Calculated properties

Task: estimate the LAK on r2SCAN geometries result for an O atom (bonded to 2 In and 1 Ga; 2.76 Å from the defect) at an O vacancy (charge +2; the missing O was bonded to 1 In, 2 Ga and 1 Zn; nearest metals In at 2.3 Å, Zn at 2.4 Å, Ga at 2.6 Å, Ga at 2.7 Å and Ga at 3.1 Å) in amorphous multicomponent oxide with In, Ga and Zn cations in a mole ratio of 3:2:1 (remark: such values missed their lab check; a learned potential made the glass).
Answer: oxygen-17 quadrupolar coupling C_Q 5.45 MHz

Q: What does r2SCAN with semicore states give for an O atom (bonded to 3 In and 1 Zn at 2.10 to 2.27 Å) in indium zinc oxide (amorphous, 2 In per 1 Zn) (quenched, defect-free, sample ID 5) (remark: such values missed their lab check; a learned potential made the glass)?
A: The oxygen-17 quadrupolar coupling C_Q is 2.64 MHz.

Task: estimate the LAK on r2SCAN geometries result for an O atom (bonded to 1 Ga and 2 Zn at 1.84 to 1.98 Å) in amorphous multicomponent oxide with In, Ga and Zn cations in a mole ratio of 1:3:6 (quenched, defect-free, sample ID 8) (remark: such values missed their lab check; a learned potential made the glass; the sign means little, as η is near 1).
Answer: oxygen-17 quadrupolar coupling C_Q -4.26 MHz

Q: What does HSE06 on r2SCAN geometries give for an O atom (bonded to 2 Ga and 1 Zn; 3.21 Å from the defect) at an O vacancy (charge +2; the missing O was bonded to 2 Ga and 1 Zn; nearest metals Ga at 2.7 Å, Ga at 3.2 Å, Ga at 3.3 Å, Zn at 3.4 Å and Ga at 3.5 Å) in amorphous Ga-Zn oxide (Ga:Zn = 1:1) (remark: such values missed their lab check; a learned potential made the glass; includes a lasting rearrangement of the glass; the sign means little, as η is near 1)?
A: The oxygen-17 quadrupolar coupling C_Q is -5.23 MHz.

Q: What does r2SCAN with semicore states give for an O atom (bonded to 3 Ga at 1.83 to 1.96 Å) in gallium zinc oxide (amorphous, 2 Ga per 1 Zn) (quenched, defect-free, sample ID 7) (remark: such values missed their lab check; a learned potential made the glass)?
A: The oxygen-17 quadrupolar coupling C_Q is 3.94 MHz.

Q: What does LAK on r2SCAN geometries give for an O atom (bonded to 3 Ga; 3.69 Å from the defect) at an O vacancy holding two H (charge 0; as two H on metals; the missing O was bonded to 3 Ga; nearest metals Ga at 1.6 Å, Ga at 2.0 Å, Ga at 2.1 Å, Ga at 3.0 Å and Ga at 3.6 Å) in amorphous Ga2O3 (remark: such values missed their lab check; a learned potential made the glass)?
A: The oxygen-17 quadrupolar coupling C_Q is 3.64 MHz.

Q: What does HSE06 on r2SCAN geometries give for an O atom (bonded to 1 In and 2 Ga; 2.34 Å from the defect) at interstitial H (charge -1; as H on metal; nearest metals Ga at 1.7 Å, In at 1.9 Å, Zn at 2.8 Å, Zn at 2.9 Å and Zn at 3.2 Å) in amorphous In-Ga-Zn oxide (In:Ga:Zn = 1:1:2) (remark: such values missed their lab check; a learned potential made the glass; usually not the lowest form at this charge)?
A: The oxygen-17 quadrupolar coupling C_Q is 6.05 MHz.

Task: estimate the LAK on r2SCAN geometries result for an O atom (bonded to 2 In and 1 Ga; 2.54 Å from the defect) at an O vacancy (charge +2; the missing O was bonded to 1 In and 2 Ga; nearest metals In at 2.4 Å, Ga at 2.5 Å, Ga at 2.6 Å, Ga at 2.8 Å and Ga at 3.2 Å) in indium gallium oxide (amorphous, 1 In per 2 Ga) (remark: such values missed their lab check; a learned potential made the glass; includes a lasting rearrangement of the glass).
Answer: oxygen-17 quadrupolar coupling C_Q 3.87 MHz

Q: What does r2SCAN give for an O atom (neighbours Ga at 1.77 Å (which has 3 O), Zn at 1.98 Å (4 O), Zn at 2.04 Å (4 O); 3.35 Å from the defect) at an O vacancy (charge +2; the missing O was bonded to 1 Ga and 2 Zn; nearest metals Zn at 1.7 Å, Ga at 2.6 Å, Zn at 3.1 Å, Zn at 3.2 Å and Ga at 3.3 Å) in gallium zinc oxide (amorphous, 1 Ga per 2 Zn) (remark: such values missed their lab check; a learned potential made the glass)?
A: The oxygen-17 quadrupolar coupling C_Q is 6.02 MHz and the asymmetry parameter of the nuclear quadrupole interaction is 0.26.

Q: What does LAK on r2SCAN geometries give for an O atom (bonded to 3 In; 3.95 Å from the defect) at an O vacancy holding one H (charge -1; as H on metal; the missing O was bonded to 4 In; nearest metals In at 2.0 Å, In at 2.1 Å, In at 2.3 Å, In at 2.4 Å and In at 3.8 Å) in indium gallium oxide (amorphous, 1 In per 1 Ga) (remark: such values missed their lab check; a learned potential made the glass; it may ionize in a larger cell; metals trap two of the electrons, and in HSE06 such forms are almost never as stable as charge +1)?
A: The oxygen-17 quadrupolar coupling C_Q is 4.59 MHz.

Task: estimate the HSE06 on r2SCAN geometries result for an O atom (bonded to 2 In, 1 Ga and 1 Zn; 2.83 Å from the defect) at interstitial H (charge -1; as H on metal; nearest metals Zn at 1.6 Å, Zn at 1.8 Å, In at 2.6 Å, Ga at 3.1 Å and Ga at 3.4 Å) in amorphous In-Ga-Zn oxide (In:Ga:Zn = 2:3:1) (remark: such values missed their lab check; a learned potential made the glass; usually not the lowest form at this charge; includes a lasting rearrangement of the glass).
Answer: oxygen-17 quadrupolar coupling C_Q -1.95 MHz

Q: What does LAK on r2SCAN geometries give for an O atom (bonded to 2 In and 1 Ga; 3.23 Å from the defect) at interstitial H (charge +1; as a hydroxyl; nearest metals In at 2.5 Å, In at 2.5 Å, In at 2.8 Å, In at 3.0 Å and In at 3.1 Å) in indium gallium oxide (amorphous, 2 In per 1 Ga) (remark: such values missed their lab check; a learned potential made the glass)?
A: The oxygen-17 quadrupolar coupling C_Q is 3.45 MHz.

Q: What does r2SCAN give for an O atom (bonded to 3 In and 1 Zn; 2.74 Å from the defect) at an O vacancy with one H 3.7 Å away (charge -1; as H on metal; the missing O was bonded to 3 In; the metals nearest to the vacant site are In at 1.9 Å, In at 2.0 Å, In at 2.4 Å, In at 2.7 Å and Zn at 4.0 Å) in indium zinc oxide (amorphous, 5 In per 1 Zn) (remark: such values missed their lab check; a learned potential made the glass; the structure isn't a minimum in HSE06; it may ionize in a larger cell; metals trap two of the electrons, and in HSE06 such forms are almost never as stable as charge +1)?
A: The oxygen-17 quadrupolar coupling C_Q is 2.12 MHz and the asymmetry parameter of the nuclear quadrupole interaction is 0.89.

Q: What does HSE06 on r2SCAN geometries give for an O atom (bonded to 4 Zn; 3.50 Å from the defect) at interstitial H (charge -1; as H on metal; nearest metals Zn at 1.7 Å, Zn at 1.7 Å, Zn at 2.2 Å, Zn at 2.8 Å and Zn at 3.4 Å) in gallium zinc oxide (amorphous, 1 Ga per 5 Zn) (remark: such values missed their lab check; a learned potential made the glass; usually not the lowest form at this charge)?
A: The oxygen-17 quadrupolar coupling C_Q is -1.58 MHz.

Q: What does LAK on r2SCAN geometries give for an O atom (bonded to 2 Ga and 1 Zn; 3.06 Å from the defect) at interstitial H (charge +1; as a hydroxyl; nearest metals Ga at 2.4 Å, Ga at 2.5 Å, Ga at 2.7 Å, Ga at 3.1 Å and Ga at 3.4 Å) in gallium zinc oxide (amorphous, 5 Ga per 1 Zn) (remark: such values missed their lab check; a learned potential made the glass; includes a lasting rearrangement of the glass)?
A: The oxygen-17 quadrupolar coupling C_Q is 5.03 MHz.

Task: estimate the HSE06 on r2SCAN geometries result for an O atom (bonded to 4 In; to 3 In without the defect; 3.74 Å from the defect) at interstitial H (charge +1; as a hydroxyl; nearest metals In at 2.4 Å, In at 2.6 Å, In at 2.7 Å, In at 2.9 Å and In at 3.0 Å) in amorphous In2O3 (remark: such values missed their lab check; a learned potential made the glass).
Answer: oxygen-17 quadrupolar coupling C_Q -4.10 MHz

Task: estimate the HSE06 on r2SCAN geometries result for an O atom (bonded to 2 In and 2 Zn; 2.91 Å from the defect) at an O vacancy holding one H (charge -1; as H on metal; the missing O was bonded to 1 In, 1 Ga and 2 Zn; nearest metals Ga at 1.5 Å, Zn at 1.9 Å, In at 2.0 Å, Zn at 2.7 Å and Zn at 2.8 Å) in amorphous In-Ga-Zn oxide (In:Ga:Zn = 5:1:6) (remark: such values missed their lab check; a learned potential made the glass; it may ionize in a larger cell; metals trap two of the electrons, and in HSE06 such forms are almost never as stable as charge +1).
Answer: oxygen-17 quadrupolar coupling C_Q 1.28 MHz

Q: What does r2SCAN with semicore states give for an O atom (bonded to 2 In and 1 Zn at 1.98 to 2.12 Å) in amorphous In-Ga-Zn oxide (In:Ga:Zn = 2:1:2) (defect-free, quenched sample 7) (remark: such values missed their lab check; a learned potential made the glass)?
A: The oxygen-17 quadrupolar coupling C_Q is 3.42 MHz.

Task: estimate the r2SCAN result for an O atom (bonded to 3 In; 2.85 Å from the defect) at an O vacancy holding two H (charge +2; as one H on metal and a hydroxyl; the missing O was bonded to 3 In; nearest metals In at 2.1 Å, In at 2.1 Å, In at 2.2 Å, In at 3.0 Å and In at 3.5 Å) in amorphous multicomponent oxide with In, Ga and Zn cations in a mole ratio of 4:1:1 (remark: such values missed their lab check; a learned potential made the glass; the structure isn't a minimum in HSE06; the sign means little, as η is near 1).
Answer: oxygen-17 quadrupolar coupling C_Q 3.55 MHz and asymmetry parameter of the nuclear quadrupole interaction 0.93

Q: What does r2SCAN give for an O atom (bonded to 1 In and 2 Ga; 3.24 Å from the defect) at an O vacancy (charge 0; the missing O was bonded to 2 Ga and 1 Zn; nearest metals Ga at 1.5 Å, Ga at 1.6 Å, Zn at 2.2 Å, Zn at 3.6 Å and Zn at 3.6 Å) in amorphous multicomponent oxide with In, Ga and Zn cations in a mole ratio of 1:4:1 (remark: such values missed their lab check; a learned potential made the glass)?
A: The oxygen-17 quadrupolar coupling C_Q is 5.72 MHz and the asymmetry parameter of the nuclear quadrupole interaction is 0.35.

Q: What does HSE06 on r2SCAN geometries give for an O atom (bonded to 4 Zn; 3.61 Å from the defect) at interstitial H (charge -1; as a hydroxyl; nearest metals Zn at 2.3 Å, Zn at 2.5 Å, Zn at 2.5 Å, Zn at 2.6 Å and Ga at 2.9 Å) in amorphous In-Ga-Zn oxide (In:Ga:Zn = 1:1:4) (remark: such values missed their lab check; a learned potential made the glass; it may ionize in a larger cell; metals trap two of the electrons, and in HSE06 such forms are almost never as stable as charge +1; includes a lasting rearrangement of the glass)?
A: The oxygen-17 quadrupolar coupling C_Q is -1.69 MHz.

Q: What does LAK on r2SCAN geometries give for an O atom (bonded to 3 Ga; 3.08 Å from the defect) at an O vacancy holding two H (charge 0; as two H on metals; the missing O was bonded to 3 Ga; nearest metals Ga at 1.9 Å, Ga at 1.9 Å, Ga at 2.1 Å, Ga at 3.1 Å and Ga at 3.6 Å) in indium gallium oxide (amorphous, 1 In per 5 Ga) (remark: such values missed their lab check; a learned potential made the glass)?
A: The oxygen-17 quadrupolar coupling C_Q is 2.81 MHz.

Task: estimate the LAK on r2SCAN geometries result for an O atom (bonded to 2 In and 1 Zn; 3.61 Å from the defect) at an O vacancy with one H 2.8 Å away (charge -1; as H on metal; the missing O was bonded to 2 Ga and 2 Zn; the metals nearest to the vacant site are Ga at 1.5 Å, Ga at 1.6 Å, Zn at 2.5 Å, Zn at 2.8 Å and Ga at 3.6 Å) in amorphous InGaZnO4 with a low mass density of 5.24 g cm⁻³ (remark: such values missed their lab check; a learned potential made the glass; metals trap two of the electrons, and in HSE06 such forms are almost never as stable as charge +1).
Answer: oxygen-17 quadrupolar coupling C_Q 2.78 MHz

Task: estimate the HSE06 on r2SCAN geometries result for an O atom (bonded to 1 In and 2 Zn; 3.91 Å from the defect) at an O vacancy with one H 3.6 Å away (charge -1; as H on metal; the missing O was bonded to 1 Ga and 3 Zn; the metals nearest to the vacant site are Zn at 1.2 Å, Ga at 1.6 Å, Zn at 2.4 Å, Ga at 3.0 Å and Ga at 3.5 Å) in amorphous multicomponent oxide with In, Ga and Zn cations in a mole ratio of 1:3:2 (remark: such values missed their lab check; a learned potential made the glass; metals trap two of the electrons, and in HSE06 such forms are almost never as stable as charge +1).
Answer: oxygen-17 quadrupolar coupling C_Q 5.20 MHz